the gas-phase dissociation CH2NHMe⁻ → CH3NHCH + H⁻ (parent molecule: methylaminomethyl radical) was studied in ωB97M-V//ωB97X-D3(BJ) (remark: not checked against measurements; more diffuse functions might bind the anion more; the ion is at best metastable), where its reaction energy for dissociation at 0 K equals 1.68 eV. the gas-phase dissociation IrBr(CO)⁺ → Ir(CO) + Br⁺ was studied in ωB97M-V//ωB97X-D3(BJ) (remark: not checked against measurements), where its reaction energy for dissociation at 0 K equals 5.56 eV. the gas-phase dissociation TiCl2(NMe2)⁺ → TiCl(NMe2)⁺ + Cl was studied in ωB97M-V//ωB97X-D3(BJ) (remark: not checked against measurements), where its reaction energy for dissociation at 0 K equals 3.78 eV. Within ωB97M-V//ωB97X-D3(BJ), gas-phase cleavage of the parent ion CF2ClI⁺ into the fragment ion CFClI⁺ and atomic F (remark: not checked against measurements) is found to have a reaction energy for dissociation at 0 K of 2.67 eV. the gas-phase fragmentation of precursor ion WF4(OH)⁺ to product ion WF4⁺ and neutral OH was studied in ωB97M-V//ωB97X-D3(BJ) (remark: not checked against measurements), where its reaction energy for dissociation at 0 K equals 4.36 eV. Within ωB97M-V//ωB97X-D3(BJ), the gas-phase dissociation SnCl3(OPh)⁺ → SnCl3 + OPh⁺ (remark: not checked against measurements) is found to have a reaction energy for dissociation at 0 K of 2.75 eV. the gas-phase reaction Si(SiCl3)Cl⁻ → SiCl⁻ + SiCl3 was studied in ωB97M-V//ωB97X-D3(BJ) (remark: not checked against measurements), where its reaction energy for dissociation at 0 K equals 3.74 eV. the gas-phase fragmentation of precursor ion CH3CO⁺ to product ion CO⁺ and neutral CH3 (parent molecule: acetyl radical) was studied in ωB97M-V//ωB97X-D3(BJ) (remark: not checked against measurements), where its reaction energy for dissociation at 0 K equals 7.76 eV. the breakup of the free negative ion TaClBr4⁻ into TaBr4 and Cl⁻ fragments was studied in ωB97M-V//ωB97X-D3(BJ) (remark: not checked against measurements), where its reaction energy for dissociation at 0 K equals 2.78 eV. the gas-phase dissociation Ta(O)H2⁺ → TaH2 + O⁺ was studied in ωB97M-V//ωB97X-D3(BJ) (remark: not checked against measurements; a ground state's spin is unsure), where its reaction energy for dissociation at 0 K equals 14.01 eV. WCl2(OH)⁻(g) → WCl(OH)⁻(g) + Cl(g) was studied in ωB97M-V//ωB97X-D3(BJ) (remark: not checked against measurements; a ground state's spin is unsure), where its reaction energy for dissociation at 0 K equals 4.25 eV. the gas-phase dissociation MoO(acac)⁻ → MoO⁻ + acac (acac: acetylacetonato) was studied in ωB97M-V//ωB97X-D3(BJ) (remark: not checked against measurements; spin-contaminated; a ground state's spin is unsure), where its reaction energy for dissociation at 0 K equals 4.89 eV.